DFT results

## bare monoclinic ZrO2(-111), surface Zr atom (bonded to 6 O, and to F of the adsorbate; 1.2 Å below the adsorbate-free surface's top heavy atom) beside intact adsorbed CF4, coverage 0.75 per nm²
r²SCAN ΔSCF on r²SCAN+rVV10 geometries results
remark: its lab check passed, but had no case like this; its calibration, in a metal, may not carry over; less sure for a transition metal in a compound
Zr 3d5/2 core-level binding energy (CLBE, from the surface's pre-adsorption vacuum level, aligned to one measured peak): 186.93 eV